Computed values

formula	space group	system	method	remark	result	experiment
ordered Cd0.75Zn0.25Se	R3m	at 3 GPa	r2SCAN	-	lowest optical phonon at the zone centre (negative if imaginary) 22.75 cm⁻¹	-
Cs2SrSn2SeS3	Cm	-	PET-MAD-S 1.6 (machine-learned potential)	-	bulk modulus 21 GPa	-
AlB2 (aluminum diboride)	P6/mmm	-	SG4	-	volume 8.4 Å³/atom	-
Na2Li4AsSb	Pmm2	-	PET-MAD-S 1.6 (machine-learned potential)	-	volume 20.9 Å³/atom	-
SrZrPd2	P4/mmm	-1% biaxial strain in the (001) plane	rev-vdW-DF2	-	density of states within about 0.2 eV of the Fermi level 0.671 states/eV per atom; mean Fermi velocity 3.998 10⁵ m/s; energy relative to the unstrained cell 2.200 meV/atom; mean in-plane stress, positive in tension -1.531 GPa	-
CaMoAsO6	P312	-	PBEsol	doubtful	formation energy -2.04 eV/atom	-
Cd3Zn2Se4Te	Cm	at 2 GPa	PET-MAD-S 1.6 (machine-learned potential)	-	volume 26.4 Å³/atom	-
Cd3PCl3	Pm	-	RS-DDH	-	calculated band gap 2.85 eV	Cd3PCl3 (phase not stated): optical gap 2.7 eV (UV-visible absorption)
LiSrP	P-6m2	-1.2% biaxial strain in the (11-20) plane	r2SCAN	-	calculated smallest direct gap 1.512 eV	-
Mo (molybdenum)	-	+1% uniaxial strain along [110], other dimensions held	PBEsol	-	electron-phonon coupling constant λ 0.432; electrons' mean free path at 300 K 12.47 nm	Mo (bcc, Im-3m): electron–phonon coupling constant 0.41 (by McMillan's formula, Coulomb pseudopotential taken as 0.13)
Ba2Bi2O5	P4/mmm	-	PBEsol	-	volume 17.8 Å³/atom	-
Mg4SSeTe2	Cm	-	PBEsol	-	lowest optical phonon at the zone centre (negative if imaginary) 44.05 cm⁻¹; mean electronic relative permittivity 5.181; long-wavelength refractive index (mean over directions) 2.276	-